InOs2Ta [Fm-3m, No. 225], (331) surface plane | r2SCAN | γ_surf 2.6 J m⁻²
AsInTeZn [R3m, No. 160] | r2SCAN+rVV10 | ΔE_f -0.4 eV atom⁻¹
Al6As4Se4Zn [Pm, No. 6] | r2SCAN+rVV10 | shear modulus G 33 GPa | Young's modulus 84 GPa
Zr2NbVSi2 [P-4m2], (112) surface | r2SCAN | γ_surf 2.3 J m⁻²
As2Ca3Cd2Se2 [R-3m, No. 166] | r2SCAN | crystal density 4.78 g cm⁻³ | E_compound − E_competing phases 12 meV atom⁻¹ | cohesion energy 3.57 eV atom⁻¹
SiTi3 [Pm-3m, No. 221] | r2SCAN | ΔE_f -0.4 eV atom⁻¹
MgNi3O4 [P6_3mc, No. 186] | r2SCAN+U | magnetization M 0.0 Bohr magnetons per atom
Mg4CdTe5 [P3m1], (11-20) surface | r2SCAN+rVV10 | E_vac − E_VBM 5.9 eV